Compound  Space group  System  Theory  Remark  Result
CHf  Fm-3m  Fe interstitial migration  r2SCAN  not checked against measurements  Em (3D) 1.29 eV; solution energy at the highest saddle point, relative to bulk Fe 7.52 eV
non-crystalline Ga-Zn oxide of metal composition Ga:Zn = 2:1  -  O atom (bonded to 2 Ga and 1 Zn; 3.89 Å from the defect) at interstitial H (charge +1; as a hydroxyl; nearest metals Ga at 2.3 Å, Ga at 2.6 Å, Ga at 2.7 Å, Ga at 3.1 Å and Ga at 3.3 Å)  LAK on r²SCAN geometries  such values missed their lab check; a learned potential made the glass; includes a lasting rearrangement of the glass; the sign means little, as η is near 1  ¹⁷O NMR quadrupolar coupling parameter C_Q -4.54 MHz
Si3Ge (P-4m2) with Pb on 4.17% of the Si sites (1.5×10²¹ cm⁻³)  -  ordered alloy, periodic array of neutral dopants, site beside 2 Si and 2 Ge, at the undoped r2SCAN lattice, site symmetry mm2, no spin-orbit coupling  LAK on r²SCAN geometries  not checked against measurements; another form is close in energy, and other methods may prefer it  energy of the electron valley a fraction 0.33 from Γ toward Z, referenced to the CBM, undoped host 0.156 eV; change on doping of the conduction-band valley energy at 0.33 from Γ to Z relative to EC -0.020 eV
reaction Cu(P(CH3)3)(acac)* → Cu(acac)* + P(CH3)3* on Al-terminated θ-CuAl2(001) precovered with 2.7 CH3CH(CH2)CH3 per nm²  -  1.83 nm² cell, acac: acetylacetonate  RPBE//rev-vdW-DF2  the saddle has no imaginary mode on a rigid slab; the surface itself rearranges; the search may have missed a lower arrangement of the layer; the clean surface's value is doubtful; further bonds break past the saddle  ΔETS relative to the clean surface (gas-phase reference for both) 1.95 eV
AlN (0001) face with adsorbed fluorine (F/top-layer Al atomic ratio = 0.75)  -  C atom (bonded to 3 H and Al) of intact adsorbed AlMe3, surface coverage 1.00 nm⁻²  r²SCAN ΔSCF on r²SCAN+rVV10 geometries  its lab check passed, but had no case like this; the slab has an unscreened polarization field; the slab's own field lowers the top's lines by roughly 0.55 eV against the substrate's; a bond of the surface opens  C 1s core-level binding energy (CLBE, from the surface's pre-adsorption vacuum level, aligned to one measured peak) 289.19 eV
cyclo[C(CH3)(SiI2)CHCHCHCH]* → (MeCp)* + SiI2* on the Si-terminated HfSi(210) surface (axes b < c < a)  -  -  harmonic transition-state theory on optB88-vdW//rev-vdW-DF2  the same calculation in rev-vdW-DF2 missed its lab check on barriers  log10(kf/s⁻¹) at 200 °C 4.1; log10(kf/s⁻¹) at 300 °C 5.8; log10(kf/s⁻¹) at 400 °C 6.9; log10 of the reverse rate constant in s⁻¹ at 300 °C, per site at unit coverages -0.1
α-Al2O3  R-3c  C on O's site next to Mg on Al's site, charge -1, spin 1, about C1 symmetry, nucleus: O with 4 Al at 1.85 to 2.00 Å, 2.66 Å from the atom with the most spin  r²SCAN on HSE06 geometries  -  ¹⁷O NQCC 2.51 MHz; net spin within the atom's Voronoi cell 0.045 electrons
HF-mediated Sc–O bond scission in the Sc2O3 model cluster Sc(OH)F(H2O)-OSc(OH)2(H2O) in water  -  3 additional explicit water molecules, 1 M etchant, pathway in which the metal first binds the incoming group  ωB97M-V/C-PCM//B3LYP-D4  this method missed its lab check; the change with temperature is unreliable; the metal has fewer neighbors than in many solids, so may react far more easily than its film; the metal may hold too few waters; ωB97M-V's barriers on metals are below measured ones; forms with a further bridge, which can be much lower, were left out  log10 of the pseudo-first-order Eyring rate constant per bond in s⁻¹ at 80 °C and 1 mol/L etchant 4.7